- 3R-CrAgO2, (10-10) surface plane, 4.4 Å thin film: GGA-PBE (remark: not the ground state) net moment 0.75 μB per atom
- NdKO2 (R-3m, no. 166), (11-20) surface plane, 3.6 Å thin film: GGA-PBE net moment 0.75 μB per atom
- B20 MnSi, (001) surface plane, 4.5 Å thin film: LDA net moment 1.03 μB per atom
- CuCrF4 (Cmmm), (100) surface, 13.5 Å film: GGA-PBE (remark: doubtful) net moment 0.58 μB per atom
- Al2Cu, (100) film, about 9 Å thick, with Co for the outermost Al: r²SCAN net moment 0.26 μB per atom
- Ni3Pt (C2/c, no. 15): GGA-PBE net moment 0.61 μB per atom [measured: Ni0.75Pt0.25 (alloy): saturation moment per atom = 0.44 μB]
- VTiO4 (Cmmm, no. 65): RPBE net moment 0.17 μB per atom
- Al2Ti2NiCoRh2 (Cmmm, no. 65): LDA (remark: doubtful) net moment 0.00 μB per atom
- Bi2CoMnSb2 (Pm, no. 6): GGA-PBEsol net moment 0.40 μB per atom
- Cr4O4Br3Cl, atomically thin sheet: GGA-PBEsol net moment 1.00 μB per atom
- CrCuS2 (R3m, no. 160), (11-20) surface plane, 5.2 Å thin film: LDA net moment 0.75 μB per atom
- L12 Pt3Mn (Pm-3m), (111) surface, 4.5 Å film: r²SCAN net moment 1.30 μB per atom